## La4Sb2AsTe (space group P2/m)
r²SCAN+rVV10 results
bulk modulus B: 62 GPa

## ordered GeTe0.875Se0.125 (space group R3m)
r²SCAN+rVV10 results
bulk modulus B: 37 GPa

## CoPt2Ge4 (space group C2/m)
r2SCAN meta-GGA results
bulk modulus B: 136 GPa

## NiPdV2O8 (space group P-3m1)
r²SCAN+U results
bulk modulus B: 120 GPa